| Formula | Case | Functional | Number of tail bonds in the gauche conformation [per cell] | Average number of bonds to the surface [per molecule] | Mean O_ads–Ni_surf bond length [Å] |
|---|---|---|---|---|---|
| Ni(111) (clean surface) | ordered monolayer of the sulfonic acid C12H26O3S (R-SO3H → RSO3* + ½ H2, R = dodecyl), surface density 3.21 molecules per nm², 1 in each cell | rev-vdW-DF2 | 0 | 2 | 1.96 |